First-principles data

HgZnTe2 (space group R3m) by r2SCAN → volume per atom 32.0 A^3/atom